r2SCAN gives Ti₂Bi (Cmcm, #63) an electrons per atom (filled shells, Ti 3d) of 3.0, a band centre from the Fermi level (filled shells, Ti 3d) of -1.43 eV, an electrons per atom (filled shells, Bi 6s) of 1.6, a band centre from the Fermi level (filled shells, Bi 6s) of -11.97 eV, an electrons per atom (filled shells, Bi 6p) of 3.7 and a band centre from the Fermi level (filled shells, Bi 6p) of -3.82 eV. r2SCAN gives Ti₄MnBi₂ (I4/mcm, #140) a sizes of spin moments (with spin-orbit coupling, Ti) of 0.63 μB, a sizes of spin moments (with spin-orbit coupling, Mn) of 2.33 μB and a net spin moment (with spin-orbit coupling) of 0.99 μB per formula unit. r²SCAN+rVV10 predicts that CrPuO6 (C2) has an electron mass within layers of 10 m_e, an electron density of states mass of 14 m_e, an effective density of conduction states at 300 K of 1.4e+21 per cm³, a distance to the next conduction band of its spin of 0.60 eV, a distance to the conduction bottom of the other spin of 0.36 eV and a hole mass of 16 m_e. r2SCAN predicts that MoCrCo (Imma) has an interband ε2 (3 eV) of 29 and an interband ε2 (5 eV) of 11.